Calculated properties

With HSE06 hybrid DFT, we obtain for Co1 Ni2 Pd1 (11-20) (P3m1) (thickness t = 6.4 Å) a theoretical VBM–CBM gap of 0.00 eV.